First-principles data

bare copper(111), bis(cyclopentadienyl)dimethylhafnium adsorbed on a full inhibitor layer of pyridine (bound by pyridine → C5H4N* + ½ H2; 4.7 per nm²), less one molecule per cell,, cell footprint 1.48 nm² / transition-state theory on optB88-vdW//r²SCAN+rVV10 (remark: not checked against measurements; with estimated vibrations) / kB T² d ln k_des/dT for molecular desorption at 250 °C: 0.78 eV / log10(k_des/s⁻¹) for molecular desorption at 150 °C: 8.5 / log10(k_des/s⁻¹) for molecular desorption at 250 °C: 10.3 / log10(k_des/s⁻¹) for molecular desorption at 350 °C: 11.5
bare tungsten(110), tetrakis(dimethylamido)hafnium adsorbed on a full inhibitor layer of phenylphosphonic acid (bound by PhPO3H2 → PC6H6O3* + ½ H2; 2.0 per nm²), cell footprint 1.48 nm² / transition-state theory on rev-vdW-DF2//r²SCAN+rVV10 (remark: not checked against measurements; with estimated vibrations) / kB T² d ln k_des/dT for molecular desorption at 250 °C: 0.72 eV / log10(k_des/s⁻¹) for molecular desorption at 150 °C: 10.5 / log10(k_des/s⁻¹) for molecular desorption at 250 °C: 12.2
amorphous HfO₂ film surface with an areal OH density of 6.7/nm², trichloro(cyclopentadienyl)hafnium adsorbed on a full inhibitor layer of butanethiol (bound by BuSH + OH* → C4H9S* + H2O; 3.3 per nm²), cell footprint 1.19 nm² / transition-state theory on ωB97M-V//r²SCAN+rVV10 (remark: not checked against measurements; one patch of a glass that a learned potential made; with estimated vibrations) / kB T² d ln k_des/dT for molecular desorption at 250 °C: 1.59 eV / log10(k_des/s⁻¹) for molecular desorption at 150 °C: 0.0 / log10(k_des/s⁻¹) for molecular desorption at 250 °C: 3.6 / log10(k_des/s⁻¹) for molecular desorption at 350 °C: 6.1
MoO₂Br₂-reacted amorphous MoO₃ (4.1 OH/nm², molybdenum native-oxide model), i.e. after O-H* + MoO₂Br₂ → O-MoO₂Br* + HBr, H2 adsorbed, cell footprint 1.46 nm² / transition-state theory on optB88-vdW//r²SCAN+rVV10 (remark: not checked against measurements; one patch of a glass that a learned potential made; the precursor's own reaction is doubtful) / kB T² d ln k_des/dT for molecular desorption at 250 °C: 0.01 eV / log10(k_des/s⁻¹) for molecular desorption at 150 °C: 12.0 / log10(k_des/s⁻¹) for molecular desorption at 250 °C: 12.0 / log10(k_des/s⁻¹) for molecular desorption at 350 °C: 12.0 / log10(k_des/s⁻¹) for molecular desorption at 450 °C: 12.0
amorphous Al₂O₃ film surface with an areal OH density of 7.2/nm², Mo(CO)6 adsorbed on a full inhibitor layer of octylphosphonic acid (bound by OctPO3H2 → OctPO3H2*; 4.5 per nm²), less one molecule per cell,, cell footprint 1.11 nm² / transition-state theory on rev-vdW-DF2//r²SCAN+rVV10 (remark: not checked against measurements; one patch of a glass that a learned potential made; the reference layer relaxed to a lower form; the slab has a lower form; with estimated vibrations) / kB T² d ln k_des/dT for molecular desorption at 250 °C: 0.40 eV / log10(k_des/s⁻¹) for molecular desorption at 150 °C: 11.7 / log10(k_des/s⁻¹) for molecular desorption at 250 °C: 12.6
hydroxylated m-ZrO₂(-111) with 4.5 bridging OH/nm², MoCl5 adsorbed on a full inhibitor layer of ethanol (bound by EtOH + OH* → C2H5O* + H2O; 4.5 per nm²), cell footprint 1.33 nm² / transition-state theory on HSE06-D3(BJ)//r²SCAN+rVV10 (remark: not checked against measurements; with estimated vibrations) / kB T² d ln k_des/dT for molecular desorption at 400 °C: 0.66 eV / log10(k_des/s⁻¹) for molecular desorption at 250 °C: 10.2 / log10(k_des/s⁻¹) for molecular desorption at 400 °C: 11.6 / log10(k_des/s⁻¹) for molecular desorption at 550 °C: 12.5
bare CoSi2(111), ending in a Si-Co-Si trilayer, MoO2Cl2 adsorbed on a full inhibitor layer of aniline (bound by aniline → C6H6N* + H*; 3.6 per nm²), less one molecule per cell,, 1.10 nm² cell / transition-state theory on rev-vdW-DF2//r²SCAN+rVV10 (remark: not checked against measurements; with estimated vibrations) / kB T² d ln k_des/dT for molecular desorption at 400 °C: 2.21 eV / log10(k_des/s⁻¹) for molecular desorption at 250 °C: -2.1 / log10(k_des/s⁻¹) for molecular desorption at 400 °C: 2.7 / log10(k_des/s⁻¹) for molecular desorption at 550 °C: 5.7
TiN (100), bare, trimethylindium adsorbed on a full inhibitor layer of aniline (bound by aniline → C6H6N* + ½ H2; 4.5 per nm²), cell footprint 1.78 nm² / transition-state theory on optB88-vdW//r²SCAN+rVV10 (remark: not checked against measurements; with estimated vibrations) / kB T² d ln k_des/dT for molecular desorption at 250 °C: 0.50 eV / log10(k_des/s⁻¹) for molecular desorption at 150 °C: 10.3 / log10(k_des/s⁻¹) for molecular desorption at 250 °C: 11.5 / log10(k_des/s⁻¹) for molecular desorption at 350 °C: 12.3
amorphous SiO2 with 4.1 Si-CH3 per nm², bis(ethylbenzene)molybdenum adsorbed, 1.45 nm² cell / transition-state theory on optB88-vdW//r²SCAN+rVV10 (remark: not checked against measurements; one patch of a glass that a learned potential made; the slab may have a lower form) / kB T² d ln k_des/dT for molecular desorption at 250 °C: 0.84 eV / log10(k_des/s⁻¹) for molecular desorption at 150 °C: 7.9 / log10(k_des/s⁻¹) for molecular desorption at 250 °C: 9.8 / log10(k_des/s⁻¹) for molecular desorption at 350 °C: 11.1 / log10(k_des/s⁻¹) for molecular desorption at 450 °C: 12.0
β-Si3N4(0001) with 6.0 OH and 6.0 NH per nm², carrying the product of O-H* + Ru(EtCp)(dmpd) → O-Ru(EtCp)* + Hdmpd, H2 adsorbed, 1.50 nm² cell / transition-state theory on rev-vdW-DF2//r²SCAN+rVV10 (remark: not checked against measurements; includes a rearrangement of the surface; the reference surface relaxed to a lower form; the slab has a lower form) / kB T² d ln k_des/dT for molecular desorption at 250 °C: 0.44 eV / log10(k_des/s⁻¹) for molecular desorption at 150 °C: 10.0 / log10(k_des/s⁻¹) for molecular desorption at 250 °C: 11.0 / log10(k_des/s⁻¹) for molecular desorption at 350 °C: 11.7 / log10(k_des/s⁻¹) for molecular desorption at 450 °C: 12.2
Ru(0001), with a quarter layer of O in hcp hollows (2×2), MoO2Cl2 adsorbed on a full inhibitor layer of aniline (bound by aniline → C6H6N* + ½ H2; 4.0 per nm²), 1.76 nm² cell / transition-state theory on optB88-vdW//r²SCAN+rVV10 (remark: not checked against measurements; with estimated vibrations) / kB T² d ln k_des/dT for molecular desorption at 400 °C: 0.62 eV / log10(k_des/s⁻¹) for molecular desorption at 250 °C: 10.4 / log10(k_des/s⁻¹) for molecular desorption at 400 °C: 11.8 / log10(k_des/s⁻¹) for molecular desorption at 550 °C: 12.6
bare tantalum(110), tetrakis(dimethylamido)hafnium adsorbed, cell footprint 1.23 nm² / transition-state theory on r²SCAN+rVV10 / kB T² d ln k_des/dT for molecular desorption at 250 °C: 3.48 eV / log10 of the pre-exponential for desorption of the adsorbed molecule without reaction, in s⁻¹, at 250 °C: 22.5 / log10(k_des/s⁻¹) for molecular desorption at 150 °C: -19.0 / log10(k_des/s⁻¹) for molecular desorption at 250 °C: -11.0 / log10(k_des/s⁻¹) for molecular desorption at 350 °C: -5.7 / log10(k_des/s⁻¹) for molecular desorption at 450 °C: -1.8
Cu₂O(100) terminated by 5.6 bridging OH per nm² (native Cu oxide model) with the chemisorbed product of MoOF₄ at O-H*, namely O-MoOF₃*, after HF is eliminated, H2 adsorbed, cell footprint 1.43 nm² / transition-state theory on optB88-vdW//r²SCAN+rVV10 (remark: not checked against measurements; the precursor's own reaction is doubtful) / kB T² d ln k_des/dT for molecular desorption at 250 °C: 0.01 eV / log10(k_des/s⁻¹) for molecular desorption at 150 °C: 12.5 / log10(k_des/s⁻¹) for molecular desorption at 250 °C: 12.6 / log10(k_des/s⁻¹) for molecular desorption at 350 °C: 12.6 / log10(k_des/s⁻¹) for molecular desorption at 450 °C: 12.6
(NH₂ + H)/Si(100)-(2×1) (1 NH₂ and 1 H per dimer, all NH₂ on the same side of the row), MoO2Cl2 adsorbed, cell footprint 1.18 nm² / transition-state theory on r²SCAN+rVV10 (remark: not checked against measurements) / kB T² d ln k_des/dT for molecular desorption at 250 °C: 1.09 eV / log10 of the pre-exponential for desorption of the adsorbed molecule without reaction, in s⁻¹, at 250 °C: 18.9 / log10(k_des/s⁻¹) for molecular desorption at 150 °C: 5.8 / log10(k_des/s⁻¹) for molecular desorption at 250 °C: 8.3 / log10(k_des/s⁻¹) for molecular desorption at 350 °C: 10.0 / log10(k_des/s⁻¹) for molecular desorption at 450 °C: 11.2
bare iridium(111), tetrakis(dimethylamido)hafnium adsorbed, cell footprint 1.02 nm² / transition-state theory on r²SCAN+rVV10 / kB T² d ln k_des/dT for molecular desorption at 250 °C: 4.03 eV / log10 of the pre-exponential for desorption of the adsorbed molecule without reaction, in s⁻¹, at 250 °C: 24.0 / log10(k_des/s⁻¹) for molecular desorption at 150 °C: -23.9 / log10(k_des/s⁻¹) for molecular desorption at 250 °C: -14.7 / log10(k_des/s⁻¹) for molecular desorption at 350 °C: -8.5 / log10(k_des/s⁻¹) for molecular desorption at 450 °C: -4.1
bare Mo(110), WCl5 adsorbed, 1.12 nm² cell / transition-state theory on optB88-vdW//r²SCAN+rVV10 (remark: not checked against measurements) / kB T² d ln k_des/dT for molecular desorption at 250 °C: 5.46 eV / log10(k_des/s⁻¹) for molecular desorption at 150 °C: -47.0 / log10(k_des/s⁻¹) for molecular desorption at 250 °C: -34.6 / log10(k_des/s⁻¹) for molecular desorption at 350 °C: -26.2 / log10(k_des/s⁻¹) for molecular desorption at 450 °C: -20.1